DFT results

HSE06 hybrid DFT run on MgZnSe₂ (space group P4̄m2, no. 115), substitutional bromine on the selenium site (Br_Se), ordered alloy, elemental reference states for all atomic chemical potentials (remark: not checked against measurements) finished: midgap formation energy = 0.02 eV, most stable charge state with the Fermi level at midgap = 1 e, defect formation energy at the valence band maximum (q = +1) = -1.45 eV
HSE06 hybrid DFT run on rhombohedral barium titanate, substitutional lithium on the titanium site (Li_Ti), Δμ_i = 0 for all elements, relative to the elemental phases (remark: a hybrid suits this metal reservoir poorly; not checked against measurements) finished: midgap formation energy = 6.24 eV, most stable charge state with the Fermi level at midgap = -3 e, defect formation energy at the valence band maximum (q = -3) = 12.48 eV